Q: What does r2SCAN + Boltzmann transport with a constant mean free path give for CaNiGa2 [Cmcm, No. 63] (r2SCAN structure, axes a < c < b) (remark: this method missed its lab check; the bands' parts of the mean Hall coefficient nearly cancel, so unequal scattering could change even its sign)?
A: The ordinary weak-field Hall coefficient at 295 K (negative if electron-like) (field along a) is -0.315 ×10⁻¹⁰ m³/C, the ordinary weak-field Hall coefficient at 295 K (negative if electron-like) (field along b) is 2.78 ×10⁻¹⁰ m³/C, the ordinary weak-field Hall coefficient at 295 K (negative if electron-like) (field along c) is -1.02 ×10⁻¹⁰ m³/C and the ordinary weak-field Hall coefficient at 295 K (negative if electron-like) (averaged over directions) is 0.482 ×10⁻¹⁰ m³/C.

Q: What does r2SCAN on r2SCAN+rVV10 geometries give for a surface Si atom (bonded to 3 Si, and to O of the adsorbate; 0.4 Å below the adsorbate-free surface's top heavy atom) beside intact adsorbed SiMe3(OMe) on clean (100) surface of silicon with p(2×2) ordering of buckled dimers (coverage 0.85 per nm²) (remark: at best metastable, as a reacted form is lower)?
A: The Bader charge of Si (ground state) is 0.27 e and the Bader charge of Si (with the core hole, counting its charge) is -0.48 e.

Q: What does HSE06 (relaxed in HSE06) give for oxygen interstitial (O_i) in a-In-Ga-Zn-O with In:Ga:Zn = 1:1:2 (at a site where it rests at charge 0 as a peroxide ion, with O bonded to Zn at 1.98 Å, In at 2.30 Å, In at 2.33 Å, and O bonded to Zn at 2.05 Å, Zn at 2.30 Å, Fermi level at the conduction band minimum, against ½O2) (remark: a learned potential made the glass; not checked against measurements, and a related check on crystals missed; one site in one model)?
A: The formation energy (charge 0) is 0.96 eV, the formation energy (charge -1) is -0.17 eV and the formation energy (charge -2) is -1.76 eV.

Task: estimate the transition-state theory on r2SCAN+rVV10 result for the reaction SiHCl3(g) → SiHCl2* + Cl* (dissociative adsorption; SiHCl2 goes to the C atom and Cl to the Si atom) at the two atoms of one dimer (bare Si and bare C) on otherwise H-terminated Si(001)-(2×1) (2.36 nm² cell) (remark: this method missed its lab check on barriers).
Answer: log10 of the rate constant of crossing the barrier in s⁻¹ (from the adsorbed state, 800 °C) 10.8 and log10 of the rate constant of crossing the barrier in s⁻¹ (from the adsorbed state, 1000 °C) 11.0

Task: estimate the ωB97M-V//r2SCAN+rVV10 result for the reaction O-H* + SiH(NMe2)3 → O-SiH(NMe2)2* + HNMe2 (SiH(NMe2)3 = tris(dimethylamino)silane) at a full inhibitor layer of (dimethylamino)trimethylsilane (bound by SiMe3(NMe2) + H* → SiC3H9* + C2H7N; 2.8 per nm²) on amorphous SiO2 with 4.1 OH per 100 Å² of surface (1.45 nm² cell) (remark: not checked against measurements; a higher saddle may lie on the way; an unconfirmed saddle; one patch of a glass that a learned potential made; the slab has a lower form).
Answer: transition-state energy (relative to the separated reactants) 1.25 eV, activation barrier (from the adsorbed state) 1.98 eV and shift of the transition-state energy by the inhibitor (inhibited less uninhibited surface, each at its best site) 1.93 eV

Task: estimate the HISS result for molybdenum incorporated on the hafnium sublattice (Mo_{Hf}) in m-HfO2 (net spin 0 μB at charge +2 and 1 μB at charge +1) (remark: this method missed its lab check).
Answer: transition level above valence band (+2/+1) 2.13 eV and transition level below conduction band (+2/+1) 4.45 eV

Q: What does transition-state theory on ωB97M-V//r2SCAN+rVV10 give for the reaction CH3O3S* + H2O → MeSO3H + OH* at a full inhibitor layer of methanesulfonic acid (bound by MeSO3H + NH2* → CH3SO3* + NH3; 3.4 per nm²) on a-Si3N4 with 4.3 NH2/nm² and 4.3 NH/nm² (1.16 nm² cell, gas at 10 Pa) (remark: r2SCAN+rVV10 missed its lab check on layers' densities and losses; its edge-sharing tetrahedra may be unusually reactive; one patch of a glass that a learned potential made; the slab has a lower form)?
A: The Arrhenius activation energy of the reaction from the adsorbed state (250 °C) is 1.70 eV, the log10 of the rate constant of the reaction from the adsorbed state in s⁻¹ (250 °C) is -4.7, the log10 of the reverse rate constant in s⁻¹ (250 °C) is -3.2, the Arrhenius activation energy of desorption of the gaseous product (250 °C) is 1.25 eV, the log10 of the rate constant of desorption of the gaseous product in s⁻¹ (250 °C) is 6.1 and the log10 of the reaction probability per collision (250 °C) is -15.5.

Task: estimate the LAK on r2SCAN geometries result for an O atom (bonded to 2 In and 1 Ga; 3.73 Å from the defect) at interstitial H (charge +1; as a hydroxyl; nearest metals Ga at 2.4 Å, Zn at 2.6 Å, In at 2.6 Å, Ga at 2.7 Å and Zn at 2.9 Å) in a-InGaZnO (In:Ga:Zn = 1:3:2) (remark: such values missed their lab check; a learned potential made the glass).
Answer: quadrupole coupling C_Q of ¹⁷O 3.99 MHz

Q: What does RPBE on rescaled r2SCAN geometries give for nitrogen trapped by the aluminum vacancy in TiAl [P4/mmm, No. 123] (N next to 1 Al and 4 Ti, including the vacancy's formation, N taken from N2 gas, removed Al referred to the pure element) (remark: not checked against measurements; run without spin, though r2SCAN would give the crystal moments)?
A: The solution energy (without zero-point energy) is 0.30 eV and the solution energy (with zero-point energy from r2SCAN) is 0.32 eV.

Task: estimate the rev-vdW-DF2 result for the reaction Ru(cymene)* + O* → Ru* + cyclo[C(CH(CH3)2)CHCHC(CH3)(O)CHCH]* on Ru(10-15) (cymene: p-cymene) (remark: this method puts whole depositions too far uphill).
Answer: reaction energy (each species adsorbed separately) 1.56 eV

Q: What does r2SCAN give for baddeleyite-type (P21/c) HfO2 with 3.12% of O sites left empty and no charge compensation of the vacancies (clamped to the polar phase's (111) plane at -2% biaxial strain, in its own lowest orientation, Hf32O62 cell) (remark: not checked against measurements; the monoclinic phase is strongly distorted)?
A: The mean static permittivity (at fixed strain) is 20.7, the static permittivity normal to the film (at fixed strain, with its long axis at about 55° to the film's normal, its twofold axis at about 55° to the film's normal and the normal within its acute angle) is 19.3, the mean optical permittivity is 4.94, the lowest principal static permittivity (at fixed strain) is 15.0, the middle principal static permittivity (at fixed strain) is 20.3 and the highest principal static permittivity (at fixed strain) is 26.9.

Q: What does DD-PBE0 on r2SCAN geometries give for an extra Rb atom in hydrogenated amorphous silicon nitride (SiN:H) with 20% H (charge +1, mean over cells) (remark: not checked against measurements; the glass is a bond-switching model; the guest binds to a flaw of the glass in some cells; a lower path may be missing)?
A: The barrier to migrate 10 Å from its lowest site is 2.54 eV.

Q: What does CCSD(T)//ωB97X-D3(BJ) give for gas-phase abstraction from GaF3 by atomic hydrogen to form GaF2 and HF (remark: the same calculation in ωB97M-V missed its lab check on activation energies; its basis overbinds saddles with such heavy atoms, so the barrier is probably too low)?
A: The activation enthalpy at 298 K (from separated reactants, doublet path) is 35.3 kJ/mol.

Task: estimate the r2SCAN on r2SCAN+rVV10 geometries result for a surface Al atom (bonded to 6 Ru and 3 Al, and to N of the adsorbate; 0.1 Å above the adsorbate-free surface's top heavy atom) beside reacted Sn(NMe2)4 (split into C6H18N3Sn (on Al and Ru) and C2H6N (on Al and Ru)) on clean (110)-oriented RuAl surface (coverage 1.00 per nm²) (remark: other products may be lower).
Answer: Bader charge of Al (ground state) 1.98 e and Bader charge of Al (with the core hole, counting its charge) 0.81 e

Q: What does RPBE give for bulk diffusion of fluorine in bcc molybdenum (remark: the same calculation in r2SCAN missed its lab check)?
A: The activation energy including any defect formation is 0.71 eV.

Task: estimate the HISS result for a single N-for-O substitution in an amorphous oxide with cation composition In:Ga:Zn = 3:1:1 (at an O site originally bonded to Ga at 1.87 Å, In at 2.18 Å, In at 2.25 Å, In at 2.30 Å) (remark: a learned potential made the glass; not checked against measurements, and a related check on crystals missed; one site in one model).
Answer: transition level below conduction band (+1/-1) 1.40 eV and transition level above valence band (+1/-1) 1.72 eV